Formula  Symmetry  System  measured  Theory  Remark  Result
ScPtAs (scandium platinum arsenide)  Pnma, No. 62  -  -  DFT (r2SCAN)  -  volume 17.1 Å³ per atom
Sr₂CoMoO₆ (strontium cobalt molybdenum oxide)  P2₁/c, No. 14  -  -  r²SCAN+U  -  volume 12.4 Å³ per atom
Rb₃Mn₂P₂Cl  I4mm, No. 107  -  -  r²SCAN+rVV10  -  formation energy -1.02 eV per atom
LiV4O4F  P21/m  -  -  r²SCAN+U  -  largest atomic moment 2.19 μB; magnetisation 0.00 T
TiRePdAl intermetallic  F4̄3m, No. 216  -  -  DFT (r2SCAN)  -  net magnetic moment 0.00 μB per atom
Ti2MnAl  F-43m  -  -  DFT-PBE  -  formation energy -0.23 eV per atom
NaLi2AlH6  P1  -  -  DFT (r2SCAN)  -  density 1.18 g/cm³; energy above competing phases 25 meV/atom; cohesive energy 2.48 eV/atom
rock-salt PbTe  Fm-3m  -  density 8.16 g/cm³ (300 K), cohesive energy 465 kJ/mol (heats of formation)  DFT (r2SCAN)  -  density 7.96 g/cm³; energy above competing phases -297 meV/atom; cohesive energy 3.05 eV/atom
KNiO₂ (potassium nickel oxide)  P2₁2₁2₁, No. 19  -  -  r²SCAN+U  -  volume 14.8 Å³ per atom
VNi₈ intermetallic  I4/mmm, No. 139  -  -  r²SCAN+rVV10  -  density 9.12 g/cm³; energy above competing phases 8 meV/atom; cohesive energy 5.01 eV/atom; states at Fermi level 0.98 per eV per atom
NbAsO₄  Pna2₁, No. 33  -  -  DFT (r2SCAN)  -  volume 13.4 Å³ per atom
TlNb₂CTe₂  P3̄m1, No. 164  -  -  DFT-PBEsol  -  formation energy -0.48 eV per atom
Li₂RhCdIn intermetallic  R3̄m, No. 166  -  -  r²SCAN+rVV10  -  formation energy -0.33 eV per atom
K₂NbRhP₂ (potassium niobium rhodium phosphide)  Ibam, No. 72  -  -  r²SCAN+rVV10  -  density 4.16 g/cm³; energy above competing phases 173 meV/atom; cohesive energy 4.17 eV/atom; states at Fermi level 0.39 per eV per atom
KCrS2  R-3m  -  -  DFT (r2SCAN)  -  theoretical least direct gap 1.95 eV
NaTl2MoF6  Fm-3m  -  -  DFT (r2SCAN)  -  formation energy -2.48 eV per atom
SrEuRu₄As₄ (strontium europium ruthenium arsenide)  P4/mmm, No. 123  -  -  DFT (r2SCAN)  -  theoretical band gap 0.00 eV
LiGe₂VO₆  P2₁/c, No. 14  -  -  r²SCAN+U  -  density 4.49 g/cm³; energy above competing phases -8 meV/atom
LiCoCrF6  Cmmm  -  -  r²SCAN+U  -  volume 10.9 Å³ per atom
FeRe₂O₈ (iron(II) perrhenate)  C2/m, No. 12  -  -  r²SCAN+U  the magnetic order is undecided  largest atomic moment 3.47 μB; magnetisation 0.26 T; lead of parallel spins over the best other order -1 meV per magnetic atom
MnWICl4  C2  -  -  r²SCAN+U  -  net magnetic moment 0.00 μB per atom
chalcopyrite silver gallium diselenide  -  -  formation enthalpy -239.4 kJ/mol (298 K, EMF)  r²SCAN+D4  -  formation energy -0.53 eV per atom
Cs₂TlAsI₆  Fm3̄m, No. 225  -  -  r²SCAN+rVV10  -  density 4.88 g/cm³; energy above competing phases 41 meV/atom; cohesive energy 2.51 eV/atom
LiTlSnO₄ (lithium thallium tin oxide)  Imma, No. 74  -  -  DFT (r2SCAN)  -  volume 13.6 Å³ per atom
Ta₆Ni₁₆Si₇ (tantalum nickel silicide)  Fm3̄m, No. 225  -  -  PBEsol, quasi-harmonic to first order  -  mean linear thermal expansion at 300 K by PBEsol 8.4 10⁻⁶/K; mean linear thermal expansion from 300 to 1000 K by PBEsol 9.2 10⁻⁶/K; mean Grüneisen parameter at 300 K by PBEsol 1.94; thermal pressure coefficient at 300 K by PBEsol 6.13 MPa/K
LiBiFe₂O₆ (lithium bismuth iron oxide)  Fdd2, No. 43  -  -  r²SCAN+U  -  largest atomic moment 3.97 μB; magnetisation 0.00 T; lead of parallel spins over the best other order -27 meV per magnetic atom
Li3Co2SbO6  Fddd  -  -  r²SCAN+U  -  volume 9.6 Å³ per atom
WOCl3  P-421m  gap: HSE06  -  the Bethe-Salpeter equation (on r²SCAN's bands)  -  binding energy of the lowest singlet exciton by the Bethe-Salpeter equation 0.755 eV; height of the lowest singlet exciton above the lowest triplet 200.8 meV
FeCl3  Fddd  -  -  r²SCAN+U  -  net magnetic moment 1.25 μB per atom
ZrNi₂Si₂ (zirconium nickel silicide)  I4/mmm, No. 139  -  -  r²SCAN+rVV10  -  mismatch between the filled Ni d states and palladium's 0.36 eV
KLiBeF₄ (potassium lithium beryllium fluoride)  P6₃, No. 173  -  -  DD-r²SCANH  -  excess of the least direct gap over the band gap by DD-r2SCANH 0.08 eV
ThTi2N4  P212121  -  -  DFT (r2SCAN)  -  net magnetic moment 0.00 μB per atom